formula; space group; case; method; remark; isotropic hyperfine parameter a for zirconium-91 [MHz]
monoclinic O2Zr; -; Ga-Ge pair (Ga_Zr–Ge_Zr), charge 0, spin 1/2, about C1 symmetry, nucleus: Zr with 7 O at 2.09 to 2.25 Å, 3.36 Å from the atom with the most spin; DD-PBE0 on HSE06 geometries; "a lower, rearranged state exists; the isotropic part is numerically unsure by about 3 MHz; the isotropic part lacks core polarization"; 4.38
HfZrO4; Pc; F on O's site next to W on Hf's site, polar orthorhombic phase, Hf and Zr in alternate (001) planes, charge 0, spin 3/2, on the O site with 2 Hf and 1 Zr at a mean 2.11 Å, about C1 symmetry, nucleus: Zr with 7 O at 2.04 to 2.25 Å, 3.35 Å from the atom with the most spin; r2SCAN on HSE06 geometries; "hardly checked against measurements for such a metal; the isotropic part is numerically unsure by about 3 MHz; the isotropic part lacks core polarization; in a test radical the isotropic part was over 25% off the all-electron value"; -5.66